{"compound": "monoclinic hafnium oxide", "space_group": "P2_1/c", "system": "substitutional S impurity at the O site next to a substitutional Nb impurity at the Hf site, charge 0, spin 1/2, on the O site with 3 Hf at a mean 2.08 Å, about C1 symmetry, nucleus: S with 1 Nb at 2.31 Å and 2 Hf at 2.38 to 2.53 Å, part of the defect, 2.31 Å from the atom with the most spin", "method": "DD-PBE0 on HSE06 geometries", "net spin within the atom's Voronoi cell [electrons]": 0.027}
{"compound": "4H-silicon carbide", "system": "substitutional Ti impurity at the Si site next to a substitutional S impurity at the C site, 4H polytype, charge 0, spin 1, on the quasi-cubic site of C and the quasi-cubic site of Si, about C3v symmetry, nucleus: C with 3 Si at 1.81 to 1.83 Å and 1 Ti at 2.06 Å, 2.06 Å from the atom with the most spin, mean of 3 alike", "method": "r2SCAN on HSE06 geometries", "net spin within the atom's Voronoi cell [electrons]": 0.036}